[HSE06 on r2SCAN+rVV10 geometries] ZrO2:Y (Pca2₁, Y on 6.25% of cation sites, 1.56% of O sites vacant for charge balance), dopants filling adjacent (010) cation planes in turn, stress-free, Zr30Y2O63 cell, uniform polarization reversal with oxygen crossing the cation planes, through Pbcm (remark: not checked against measurements): energy barrier for polarization reversal = 166.0 meV per formula unit